formula & method & remark & result \\
\hline
P21/c LaVO4(001) on R-3m Sb2Te3(0001) & r²SCAN+rVV10 & - & ideal work of separation 0.28 J/m2; minimum interfacial distance 3.01 Å; dipole-induced potential shift at the interface 0.11 eV \\
Ag3Sn (100) covered by YPt2 (111) & r²SCAN+rVV10 & - & ideal work of separation 2.31 J/m2; minimum interfacial distance 2.70 Å; contact potential difference 0.42 eV \\
SnTe (100) covered by K2SnCl6 (100) & r²SCAN+rVV10 & - & ideal work of separation 0.17 J/m2; minimum interfacial distance 2.97 Å; dipole-induced potential shift at the interface -0.80 eV \\
CsH (100) covered by Ni (100) & r²SCAN+rVV10 & this method failed a lab check: work of separation & ideal work of separation 1.29 J/m2 \\
W5Si3 (110) covered by LuPd (110) & r²SCAN+rVV10 & - & ideal work of separation 3.30 J/m2; minimum interfacial distance 2.68 Å; contact potential difference -1.17 eV \\
F-43m AlP(110) on Fd-3m MgAl2O4(110) & r²SCAN+rVV10 & - & ideal work of separation 1.64 J/m2; minimum interfacial distance 1.80 Å; dipole-induced potential shift at the interface 1.63 eV \\
Ti3Al (0001) covered by TaGe2 (0001) & r²SCAN+rVV10 & - & ideal work of separation 4.59 J/m2; minimum interfacial distance 2.64 Å; contact potential difference 0.14 eV \\
HfH2 (101) covered by V6Si5 (110) & r²SCAN+rVV10 & - & ideal work of separation 2.90 J/m2; minimum interfacial distance 1.85 Å; contact potential difference 1.12 eV \\
BaTe3 (100) covered by Ta (110) & r²SCAN+rVV10 & this method failed a lab check: work of separation & ideal work of separation 2.73 J/m2 \\
Ta3I7 (001) covered by SrS (100) & r²SCAN+rVV10 & - & ideal work of separation 0.18 J/m2; minimum interfacial distance 3.43 Å; dipole-induced potential shift at the interface -0.18 eV \\
Ag(001) on Nb2C(0001) (anti-CdI2 structure) & r²SCAN+rVV10 & - & ideal work of separation 3.10 J/m2; work of adhesion Wad (at most 2γ_metal) 2.59 J/m2; equilibrium contact angle 0 deg; interface spacing 2.34 Å \\
CdGeAs2 (110) covered by MgGeAs2 (110) & r²SCAN+rVV10 & - & work of separation W_sep 1.50 J/m2; minimum distance across the interface 2.44 Å; dipole-induced energy shift at the interface -0.11 eV \\